Calculated properties

## RbCu2Cl2I (space group P2_1/m)
PBEsol results
electron effective mass: 0.36 electron masses

## CsAlAsH (space group P3m1)
HLE16 results
electron effective mass: 0.20 electron masses

## Al2Te3 (space group I41md)
WC results
electron effective mass: 0.36 electron masses

## LaBr2I (space group P2_1/m)
HSE06 results
electron effective mass: 1.12 electron masses